1. LuNi (010) (space group Pnma, No. 62), 6.0 Å film: r2SCAN work function Φ 3.7 eV
2. MnRh5Cu2 (space group I4/mmm), (100) surface, 3.8 Å film: PBEsol work function Φ 5.0 eV
3. PbSn5Se6 (010) (space group C2/m, No. 12), 19.0 Å film: r2SCAN work function Φ 4.3 eV
4. Hf2RuAu6 (001) (space group C2/m, No. 12), 18.5 Å film: r2SCAN+SOC work function Φ 4.6 eV
5. SrRhZn (100) (space group P4/nmm, No. 129), 11.2 Å film: HSE06 work function Φ 2.8 eV
6. Pt3Ag2, slab model of the (0001) surface, about 12 Å thick: rev-vdW-DF2 work function Φ 6.1 eV
7. Sc2SeS (11-20) (space group P6_3/mmc, No. 194), 3.7 Å film: PBEsol work function Φ 3.9 eV
8. Mg2RuSn (space group P63/mmc), (0001) surface, 8.6 Å film: r2SCAN+SOC work function Φ 3.2 eV